* Rb2MgCdF6 (P4/mmm), Br substituting for F (next to 2 Cd), 1 in 18: HSE06 unit cell dimension a 5.995 Å, cell length c 4.650 Å, average of the 2 shortest interatomic distances from the doping site 2.593 Å, relative variation of the volume per atom 7.744 %
* rhombohedral lanthanum iridium oxide La$_6$IrO$_{12}$ (No. 148): r2SCAN unit cell dimension a 10.31 Å, cell length c 9.928 Å